DFT results

Calculations on SiHCl3/GaAs(110), clean surface (molecularly adsorbed at 0.74 per nm²) with r²SCAN+rVV10 (remark: at best metastable, as a reacted form is lower in r2SCAN+rVV10) yield a net Bader charge of the adsorbate of -0.01 e and an E_vac(after adsorption) − E_vac(before adsorption) of -0.33 eV.

With rev-vdW-DF2, we obtain for AlH(CH3) adsorbed on Al-terminated Al3Ti(110) precovered with 8.6 Br per nm² (1.4 nm² cell) (remark: the surface itself rearranges; the layer rearranges into a lower form than its reference; an adsorbed state may be short-lived; the layer has a lower arrangement that the search missed; may include a further rebuilding of the surface) a net Bader charge of the adsorbate of 0.89 e, a work function change upon adsorption, ΔΦ of -0.33 eV and a highest unscaled harmonic adsorbate frequency ω_max of 3017 1/cm.

Calculations on atomic S adsorbed on bare monoclinic HfO2(-111) (coverage 0.76 per nm²) with r²SCAN+rVV10 yield a net Bader charge of the adsorbate of -0.13 e, an E_vac(after adsorption) − E_vac(before adsorption) of 0.06 eV and an absolute value of the Hirshfeld magnetic moment on the adsorbate of 0.00 Bohr magnetons.

With rev-vdW-DF2, we obtain for CH3CCHC(CH3)O on Co/Si-terminated CoSi2(110) a net Bader charge of the adsorbate of -1.45 e, a ΔΦ_ads at an area of 1.21 nm² per adsorbate of -0.75 eV and a highest unscaled harmonic adsorbate frequency ω_max of 3050 1/cm.

Calculations on Rh(100) with adsorbed CHCHCCH(O)CH2CHCC with rev-vdW-DF2 yield a net Bader charge of the adsorbate of -1.21 e, a ΔΦ_ads at an area of 1.16 nm² per adsorbate of -0.87 eV and a highest unscaled harmonic adsorbate frequency ω_max of 3004 1/cm.

Calculations on atomic Si adsorbed on Si-terminated tetragonal MoSi2(112) precovered with 14.5 O per nm² (A = 1.24 nm²) with rev-vdW-DF2 (remark: the surface itself rearranges; the layer rearranges into a higher form than its reference, and a lower one may exist; the layer has a lower arrangement that the search missed; may include a further rebuilding of the surface) yield a net Bader charge of the adsorbate of -0.07 e, a work function change upon adsorption, ΔΦ of -0.49 eV and a highest unscaled harmonic adsorbate frequency ω_max of 444 1/cm.

Calculations on WF6 on an otherwise clean Ru(10-10) surface (molecularly adsorbed at 1.09 per nm²) with r²SCAN+rVV10 yield a net Bader charge of the adsorbate of -1.22 e and an adsorption-induced work function change of 1.35 eV.

Calculations on Ir(C2H4)2Cp adsorbed on Ir(211) precovered with 7.7 O per nm² (A = 1.82 nm²) with rev-vdW-DF2 yield a net Bader charge of the adsorbate of 0.72 e, a work function change upon adsorption, ΔΦ of -1.60 eV and a highest unscaled harmonic adsorbate frequency ω_max of 3159 1/cm.

Calculations on CH2NCH2 on η2-CuAl(001), Al/Cu termination, axes chosen so that b < c < a with rev-vdW-DF2 yield a net Bader charge of the adsorbate of -1.46 e, a ΔΦ_ads at an area of 1.23 nm² per adsorbate of -0.08 eV and a highest unscaled harmonic adsorbate frequency ω_max of 3003 1/cm.

With r²SCAN+rVV10, we obtain for Hf(NMe2)4 adsorbed on bare zinc-blende ZnS(110) (coverage 0.82 per nm², intact) a net Bader charge of the adsorbate of 0.17 e and an E_vac(after adsorption) − E_vac(before adsorption) of -1.18 eV.

With rev-vdW-DF2, we obtain for CH3-precovered Mo(321) (7.2 CH3 per nm²) with adsorbed CH4 (A = 1.11 nm²) (remark: the search may have missed a lower arrangement of the layer) a net Bader charge of the adsorbate of -0.03 e, a work function change upon adsorption, ΔΦ of -0.02 eV and a highest unscaled harmonic adsorbate frequency ω_max of 3049 1/cm.

Calculations on WOCl4 adsorbed on Si-terminated tetragonal WSi2(112) precovered with 12.1 O per nm² (1.24 nm² cell) with rev-vdW-DF2 (remark: the surface itself rearranges; it may split as it lands; may include a further rebuilding of the surface) yield a net Bader charge of the adsorbate of -0.82 e, a work function change upon adsorption, ΔΦ of -0.19 eV and a highest unscaled harmonic adsorbate frequency ω_max of 760 1/cm.

Calculations on NiCpN adsorbed on Al-terminated NiAl(100) with rev-vdW-DF2 yield a net Bader charge of the adsorbate of -4.13 e, a ΔΦ_ads at an area of 1.0 nm² per adsorbate of -0.34 eV and a highest unscaled harmonic adsorbate frequency ω_max of 3026 1/cm.

With r²SCAN+rVV10, we obtain for NF3 adsorbed on bare MgO(100) (coverage 0.71 per nm², intact) (remark: at best metastable, as a reacted form is lower in r2SCAN+rVV10) a net Bader charge of the adsorbate of -0.05 e and an E_vac(after adsorption) − E_vac(before adsorption) of -0.03 eV.

Calculations on Co(CO)4 adsorbed on (110)-oriented, Al/Co-terminated CoAl after prior adsorption of 4.4 CO per nm² (A = 0.91 nm²) with rev-vdW-DF2 (remark: an adsorbed state may be short-lived; it may split as it lands) yield a net Bader charge of the adsorbate of -1.30 e, a work function change upon adsorption, ΔΦ of 0.29 eV and a highest unscaled harmonic adsorbate frequency ω_max of 2041 1/cm.

With rev-vdW-DF2, we obtain for CF2C(O)CHC(CF3)O* on Al/Cu-terminated θ-CuAl2(101) a net Bader charge of the adsorbate of -1.83 e, a ΔΦ_ads at an area of 1.88 nm² per adsorbate of 0.08 eV and a highest unscaled harmonic adsorbate frequency ω_max of 3136 1/cm.